DFT results

| crystal | space group | system | method | remark | result |
|---|---|---|---|---|---|
| Au9Ca3Sn2 | C2/m | Au_Sn (q = 0) defect, supercell of 28 atoms | SG4 | - | density of states within about 0.4 eV of the Fermi energy 0.360 states/eV per atom |
| CF2Ti2 MXene | - | - | DFT (LDA) | doubtful: it includes the strain energy of another functional's geometry | formation energy -2.4 eV/atom |